First-principles data

| crystal | symmetry | experiment | method | result |
|---|---|---|---|---|
| AsNaO6Te | P312 | - | r2SCAN | energy of formation -1.38 eV/atom |
| antimony telluroiodide (SbTeI) | C2/m | SbTeI (Pnma): density 5.96 g/cm³ (298 K, X-ray) | r²SCAN+rVV10 | density 5.84 g/cm³; energy above competing phases -27 meV/atom; cohesive energy 2.51 eV/atom |